{"formula": "HF-covered fluorinated anatase TiO2(001) (4.7 terminal F and 0.8 adsorbed HF per nm²)", "case": "removal of one surface atom as TiF4(g), 1.28 nm² cell", "xc": "RPBE//r²SCAN+rVV10", "remark": "not checked against measurements; a rebuilt layer, which a real surface needn't reach; an upper bound", "removal energy (at the easiest site found, with any ligands taken from the surface) [eV]": 2.21}
{"formula": "Ge(100)-(2×1), with one H on each dimer atom, after replacing 4.7 H per nm² by F", "case": "removal of one surface atom as GeF2(g), 1.28 nm² cell", "xc": "rev-vdW-DF2//r²SCAN+rVV10", "remark": "not checked against measurements; an upper bound", "removal energy (at the easiest site found, with any ligands taken from the surface) [eV]": 2.04}